Formula, Symmetry, Case, Functional, Remark, Result
α-AlF3(01-12) with one added AlF3 unit, -, "added Al atom (originally bonded to 5 F) carrying 1 NMe3, 1.92 nm² cell", r²SCAN+rVV10, a state may be metastable, "QTAIM charge of the Al atom 2.61 e; total ligand charge by Bader partitioning 0.07 e; outward movement of the Al atom 0.75 angstrom; shortest bond distance from the Al atom to the surface 1.80 angstrom; N_b(Al–surface), remaining 2"
amorphous 3:1:1 indium-gallium-zinc oxide, -, "O atom (bonded to 3 In and 1 Zn; 3.25 Å from the defect) at an O vacancy holding two H (charge +2; as one H on metal and a hydroxyl; the missing O was bonded to 3 In and 1 Ga; nearest metals Ga at 1.7 Å, In at 2.3 Å, In at 2.6 Å, In at 2.9 Å and In at 3.3 Å)", HSE06 on r²SCAN geometries, such values missed their lab check; a learned potential made the glass, nuclear quadrupole coupling constant C_Q of ¹⁷O -3.07 MHz
the gas-phase protolysis ScCl3 + (CH3)2NNH2 → Sc(CH3N(CH3)NH)Cl2 + HCl, -, -, ωB97X-D3(BJ), -, "ΔS_r(T = 298 K, P = 1 bar) -22.5 J/(mol K); change in zero-point energy on reaction -14.1 kJ mol⁻¹"
cubic InP, F-43m, "(110) antiphase boundary, after in-plane rigid-body translation from the ideal structure, hole concentration 10×10²⁰ cm⁻³", HSE06 on r²SCAN geometries, not checked against measurements; the cell has little or no gap, fault energy per unit area 304 mJ/m²
S in place of one Ru atom 2.1 Å below the Ru(0001) surface, -, -, BEEF-vdW on rescaled rev-vdW-DF2 geometries, the same calculation in rev-vdW-DF2 missed its lab check on pure metals, "incorporation energy of S in place of Ru (vs. gaseous H2S less H2 for S, crystalline Ru for the removed atom) 1.91 eV; segregation energy relative to the equivalent site 4.2 Å below the surface (negative if this site is favored) -0.05 eV"
gas-phase dissociative electron attachment e⁻ + Ge(CH2Ph)Cl3 → Ge(CH2Ph)Cl2 + Cl⁻, -, -, ωB97M-V//ωB97X-D3(BJ), not checked against measurements, thermochemical reaction threshold ΔE(0 K) 0.38 eV
amorphous Si3N4 with 4.3 NH2 and 4.3 NH per nm², -, "HfCl4 adsorbed on a full inhibitor layer of acetic acid (bound by AcOH + NH2* → C2H3O2* + NH3; 4.3 per nm²), 1.16 nm² cell", transition-state theory on optB88-vdW//r²SCAN+rVV10, not checked against measurements; one patch of a glass that a learned potential made; the slab has a lower form; with estimated vibrations, Arrhenius parameter E_a of molecular desorption at 250 °C 1.78 eV; log10 of the molecular desorption rate constant in s⁻¹ at 150 °C -3.2; log10 of the molecular desorption rate constant in s⁻¹ at 250 °C 0.9; log10 of the molecular desorption rate constant in s⁻¹ at 350 °C 3.6
an isolated pair of neutral Ru and Sn atoms, -, "lowest electronic state found, relative to the separate atoms", scalar-relativistic LDA, not checked against measurements, interaction potential at an internuclear distance of 1.4 Å 40.07 eV; interaction potential at an internuclear distance of 1.5 Å 24.48 eV; interaction potential at an internuclear distance of 1.6 Å 14.20 eV; interaction potential at an internuclear distance of 1.8 Å 2.639 eV; interaction potential at an internuclear distance of 2 Å -2.320 eV; interaction potential at an internuclear distance of 2.2 Å -4.073 eV
Ge dangling bond bonded to two Si atoms and one Ge atom near the interface between SiO2 and fully relaxed Si0.5Ge0.5(001), -, "1.4 Å into the Si0.5Ge0.5 from interface 1, total charge 0, reaction: Ge-H → bare Ge + H in a nearby bond", DFT (r2SCAN), one path at one site in one model; only H's modes are counted; the same calculation in HSE06 missed its lab check, "ZPE correction to E_a,fwd with ordinary hydrogen (protium) -0.069 eV; zero-point energy correction to the forward activation energy, with deuterium -0.049 eV; ΔZPE of the reverse barrier with hydrogen -0.055 eV; zero-point energy correction to the reverse barrier for deuterium -0.039 eV; ZPE correction to the reaction energy (H) -0.014 eV; difference in zero-point energy between products and reactants, with deuterium -0.010 eV"
gas-phase dissociative electron attachment e⁻ + Mo(NtBu)(NMe2) → Mo(NtBu)⁻ + NMe2, -, -, r²SCAN-D4//ωB97X-D3(BJ), not checked against measurements, thermochemical reaction threshold ΔE(0 K) 2.79 eV
wurtzite GaN, -, "Tc-for-Ga substitution, N↑ − N↓ equivalent to 1 μB at q = +1 and 0 μB at q = 0", DD-r²SCAN, -, mass-weighted lattice relaxation ΔQ between the +1 and 0 charge states 1.04 amu^½ Å; maximum atomic displacement between charge states +1 and 0 0.07 angstrom
amorphous In-Ga-Zn oxide (In:Ga:Zn = 2:1:1), -, "Ga atom (bonded to 5 O at 1.90 to 2.02 Å), defect-free, quenched sample 4", r²SCAN with semicore states, such values missed their lab check; a learned potential made the glass, nuclear quadrupole coupling constant C_Q of ⁷¹Ga 12.2 MHz
gas-phase reaction [ZnH(NEtMe)]2 → 2 ZnH(NEtMe), -, -, a collision-limit estimate on ωB97M(2)//PBE0-D3(BJ), not checked against measurements, common logarithm of an upper bound on the high-pressure-limit rate constant in s⁻¹ at 200 °C 3.8; common logarithm of an upper bound on the high-pressure-limit rate constant in s⁻¹ at 300 °C 6.6; common logarithm of an upper bound on the high-pressure-limit rate constant in s⁻¹ at 400 °C 8.5
amorphous 10:1:1 indium-gallium-zinc oxide, -, "O atom (bonded to 2 In and 1 Zn; to 3 In without the defect; 3.55 Å from the defect) at interstitial H (charge -1; as a hydroxyl; nearest metals In at 2.4 Å, In at 2.5 Å, In at 2.6 Å, In at 2.7 Å and In at 2.9 Å)", HSE06 on r²SCAN geometries, "such values missed their lab check; a learned potential made the glass; the structure isn't a minimum in HSE06; it may ionize in a larger cell; metals trap two of the electrons, and in HSE06 such forms are almost never as stable as charge +1; includes a lasting rearrangement of the glass", nuclear quadrupole coupling constant C_Q of ¹⁷O 5.17 MHz
ferroelectric t-KNbO3(001) (P4mm) between (001)-oriented aluminum plates with no voltage across them, -, "16 cation planes thick, ending in NbO2 below and KO above, fcc Al strained to fit the film, abrupt single-domain model", TASK on r²SCAN+rVV10 geometries, "not checked against measurements; an electrode reconstructed; sensitive to the k-mesh; carriers spilled into the film in r2SCAN+rVV10, so barriers and fields reflect a pinned band edge, not the interface; such voltages were far off in lab checks, mostly with the wrong sign", "built-in voltage (Φ_Bn,top − Φ_Bn,bottom)/q at D = 0 0.28 V"
the gas-phase dissociation AlH2(NMe2)⁺ → AlH(NMe2)⁺ + H, -, -, ωB97M-V//ωB97X-D3(BJ), not checked against measurements, dissociation energy (T = 0 K) 2.15 eV
single Ge atom inserted into an organosilicate glass network (SiCOH) with a 2:3 ratio of methyl groups to Si atoms, -, electron chemical potential at midgap, r²SCAN+rVV10 on r²SCAN geometries, not checked against measurements; the glass is a bond-switching model; no lower charge was tried, energetically favored charge state 0.00 e
clean NiSi(010) slab (Miller indices referred to the Pnma cell with b shortest), -, "surface Si atom (bonded to H, 4 Ni and Si; 0.1 Å above the adsorbate-free surface's top heavy atom; one of 2 alike) beside reacted Si2H6 (split into H4Si2 (on Ni) and 2 × H (on Si)), 0.89 nm⁻² coverage", r²SCAN on r²SCAN+rVV10 geometries, "the thin slab distorts; the surface is metastable, as it has a lower form; other products may be lower", "ground-state q_Bader(Si) 0.91 e; Bader charge on Si in the core-hole state, including the charge of the hole 0.00 e; range of initial-state Si 2p3/2 core-level shifts among like atoms (max − min) 0.25 eV"
InGaZnO4 in a low-density amorphous state at 4.75 g/cm³, -, "O atom (bonded to 2 In and 1 Ga; 2.71 Å from the defect) at an O vacancy holding two H (charge +2; as one H on metal and a hydroxyl; the missing O was bonded to 2 In and 1 Ga; nearest metals Ga at 1.7 Å, In at 2.0 Å, In at 2.4 Å, Ga at 3.3 Å and Zn at 3.8 Å)", DFT (r2SCAN), "not checked against measurements; a learned potential made the glass; without the cell's charged background, about 0.2 eV higher per unit of positive charge; with the core hole its sign may differ", "initial-state contribution to the O 1s binding energy shift from the average over O atoms in the defect-free film 0.26 eV; O 1s binding energy shift in the initial-state approximation, relative to the same atom without the defect 0.42 eV"
gas-phase ion-pair formation e⁻ + GaMe2 → GaMe⁺ + CH3⁻ + e⁻, -, -, B2GP-PLYP-D3(BJ)//ωB97X-D3(BJ), not checked against measurements, thermochemical reaction threshold ΔE(0 K) 9.19 eV
InAs, -, "Hf-on-In substitution (Hf_In), each chemical potential set to the energy per atom of the pure element", rev-vdW-DF2 with HSE06 band edges, not checked against measurements, formation energy with the Fermi level at midgap -0.42 eV; ground-state defect charge for E_F − E_V = E_g/2 1 e
third TS of H2PO4⁻-induced Si–N bond scission in aqueous SiF3-N(SiH3)2 (a molecular model of silicon nitride), -, "3 further explicit waters, etchant at 1 mol/L, associative path; at this point: Si-O forms", ωB97M-V/SMD//B3LYP-D4, -, Wiberg bond index of the Si–N bond to the leaving group 0.72; central Si atomic charge (IAO) 1.94 e; IAO partial charge of the leaving nitrogen atom -1.32 e; Si-O Wiberg bond order (forming bond) 0.07
the aqueous cleavage of the Si-O bond of SiH(OH)2-OSiH3 (a cluster model of hydrogen silsesquioxane) by water, -, "3 further explicit waters, in pure water, associative path", LC-ωPBE-D3(BJ)/SMD//B3LYP-D4, this method missed its lab check; the change with temperature is unreliable, log10(k_Eyring/s⁻¹) per bond at 80 °C in pure water -0.6; log10(k_Eyring/s⁻¹) per bond at 160 °C in pure water 0.2
amorphous SiO2 with 4.1 OH per nm², -, "reaction O-H* + HfCp2Me2 → O-Hf(C5H5)2Me* + CH4 (HfCp2Me2 = bis(cyclopentadienyl)dimethylhafnium) at a full inhibitor layer of bis(dimethylamino)dimethylsilane (bound by SiMe2(NMe2)2 + H* → SiC4H12N* + C2H7N; 2.1 per nm²), less one molecule per cell,, 1.45 nm² cell", r²SCAN+rVV10, not checked against measurements; one patch of a glass that a learned potential made; the reference layer relaxed to a lower form; the slab has a lower form, "apparent activation energy relative to the separated reactants 0.01 eV; activation barrier relative to the adsorbed state 0.83 eV; E_TS(inhibited) − E_TS(uninhibited), each at its best site 0.75 eV; reaction energy with the products still adsorbed, referenced to the separated reactants -2.15 eV; energy of the separated products relative to the separated reactants -2.05 eV"